crystal; space group; method; lattice parameter a [Å]; cell length c [Å]; theoretical density [g cm⁻³]; mean nearest-neighbor separation [Å]
CsRbSn2Br6; P4/mmm; PBE; 5.892; 23.57; 3.796; 3.177